WC run on HgSb2S4 (C2/m) finished: electron band mass = 0.41 m_0
r2SCAN meta-GGA run on SrPb3Te4 (Cmmm) (remark: doubtful) finished: electron band mass = 0.16 m_0
r2SCAN meta-GGA run on Cd4MgSTe4 (R3m) finished: electron band mass = 0.15 m_0
mBEEF run on tetragonal Rb₅KO₂Te (P4/mmm) finished: electron band mass = 0.46 m_0
GGA-PBEsol run on trigonal Ba₃HfSnPbO₉ (P3m1) finished: electron band mass = 0.25 m_0
r2SCAN+rVV10 run on orthorhombic ZnTa₂O₆ (Imm2) finished: electron band mass = 0.78 m_0
HISS run on ZnIn4Sb4S (R3m) finished: electron band mass = 0.07 m_0
optB86b-vdW run on monoclinic Rb₂CAs₂ (C2/m) (remark: doubtful) finished: electron band mass = 1.38 m_0
AM05 run on monoclinic NaAgO₂ (C2/c) finished: electron band mass = 1.41 m_0
mBEEF run on tetragonal NaBeP (P4/nmm) finished: electron band mass = 0.49 m_0
rev-vdW-DF2+U run on orthorhombic Mg₃Zn₂Se₂Te₃ (Imm2) finished: electron band mass = 0.15 m_0
r2SCAN meta-GGA run on trigonal TiSiC₂ (P3m1) (remark: doubtful) finished: electron band mass = 0.30 m_0
r2SCAN+rVV10 run on SrVAsO6 (P312) finished: electron band mass = 1.10 m_0
vdW-DF run on monoclinic Cu₂CdSiO₄ (C2/m) finished: electron band mass = 0.42 m_0
r2SCAN+D3(BJ)-ATM run on monoclinic Na₃YP₂O₈ (C2/m) finished: electron band mass = 0.51 m_0
rVV10 run on B4Se4ClF3 (Amm2) finished: electron band mass = 0.70 m_0